Calculated properties

BEEF-vdW gives a neutral H vacancy in LiPdH (space group P4/mmm) (48-atom cell) a D(E) averaged from about 0.4 eV below to about 0.4 eV above E_F of 0.143 states/eV per atom. DFT (PBEsol) gives Ca2MgMoO6 (space group Fm-3m) a ΔH_f of -2.67 eV atom⁻¹.